First-principles data

With HSE06 on r2SCAN geometries, we obtain for an O atom (bonded to 1 Ga and 3 Zn; 2.58 Å from the defect) at interstitial H (charge -1; as H on metal; nearest metals Zn at 1.8 Å, In at 2.0 Å, In at 2.4 Å, Ga at 2.7 Å and Ga at 2.7 Å) in InGaZnO4 (amorphous, quench rate = 3 K/ps) (remark: such values missed their lab check; a learned potential made the glass; usually not the lowest form at this charge) a C_Q (e²qQ/h) of ¹⁷O of 1.87 MHz.